First-principles data

ωB97X-D3(BJ) gives the reactant complex of the gas-phase reaction Si(CH3)2(N(CH3)2)2 + cyclo[NHSiH2NHSiH2] → Si(CH3)2(N(CH3)2)(NHSiH2NHSiH2N(CH3)2) (singlet; second reactant: a molecular model of a silazane ring of two Si; surface modeled: silicon nitride) a Si-N distance (shorter bond that the reaction breaks) of 1.74 Å, a Si-N Mayer bond order (shorter bond that the reaction breaks) of 1.02, a Si-N distance (longer bond that the reaction breaks) of 1.78 Å, a Si-N Mayer bond order (longer bond that the reaction breaks) of 0.89, a Si–N distance for the shorter bond formed in the reaction of 2.50 Å and a silicon–nitrogen Mayer bond order for the shorter bond formed during the reaction of 0.20.
B3LYP-D4/C-PCM predicts that the first transition state in the aqueous cleavage of the Si-N bond of Si(OH)3-NHSiH3 (a cluster model of silicon nitride) by water (helped by NH4⁺) (3 further explicit waters, etchant at 1 mol/L, associative path; at this point: Si-O forms and H transfer) has a d(Si–N) for the bond to the leaving group of 1.931 Å, a magnitude of the imaginary frequency ν‡ of 791 cm⁻¹, a Si-O distance (forming bond) of 2.080 Å and an angle of the bond being formed to the leaving-group bond of 176 °.
B3LYP-D4/C-PCM gives the fourth transition state in the aqueous cleavage of the Si-N bond of Si(NHSiH3)(OH)2-NHSiH3 (a cluster model of silicon nitride) by water (helped by H3PO4) (3 further explicit waters, etchant at 1 mol/L, associative path; at this point: Si-N breaks) a d(Si–N) for the bond to the leaving group of 2.601 Å and a magnitude of the imaginary frequency ν‡ of 71 cm⁻¹.
B3LYP-D4/C-PCM gives the first transition state in the aqueous cleavage of the Si-N bond of Si(OH)-NH at a corner of the cage Si4(NH)6, whose other corners bear H (a cluster model of silicon nitride) by HF (3 further explicit waters, etchant at 1 mol/L, associative path; at this point: Si-F forms) a d(Si–N) for the bond to the leaving group of 1.890 Å, a magnitude of the imaginary frequency ν‡ of 106 cm⁻¹, a Si-F distance (forming bond) of 2.507 Å and an angle of the bond being formed to the leaving-group bond of 178 °.
B3LYP-D4/C-PCM predicts that the ninth intermediate in the aqueous cleavage of the Si-N bond of Si(NH2)3-NHSi(OH)3 (a cluster model of silicon nitride) by water (helped by H3PO4) (3 further explicit waters, etchant at 1 mol/L, associative path; at this point: adduct) has a d(Si–N) for the bond to the leaving group of 2.022 Å, an interatomic distance between Si and O in the new bond of 1.679 Å and a ∠(new ligand–central atom–leaving group) of 91 °.
B3LYP-D4/C-PCM predicts that the third transition state in the aqueous cleavage of the Si-N bond of Si(NH2)3-NHSiH3 (a cluster model of silicon nitride) by HF2⁻ (3 further explicit waters, etchant at 1 mol/L, associative path; at this point: H transfer) has a d(Si–N) for the bond to the leaving group of 2.019 Å and a magnitude of the imaginary frequency ν‡ of 461 cm⁻¹.
B3LYP-D4/C-PCM gives the fourth intermediate in the aqueous cleavage of the Si-N bond of Si(SiH3)(NH2)2-NHSiH3 (a cluster model of silicon-rich nitride) by HF2⁻ (3 further explicit waters, etchant at 1 mol/L, associative path; at this point: adduct) a d(Si–N) for the bond to the leaving group of 2.066 Å.
B3LYP-D4/C-PCM gives the first transition state in the aqueous cleavage of the Si-N bond of SiF3-NHSiH3 (a cluster model of silicon nitride) by F⁻ (no further explicit waters, etchant at 1 mol/L, associative path; at this point: Si-F forms) a d(Si–N) for the bond to the leaving group of 1.660 Å, a magnitude of the imaginary frequency ν‡ of 108 cm⁻¹, a Si-F distance (forming bond) of 2.780 Å and an angle of the bond being formed to the leaving-group bond of 65 °.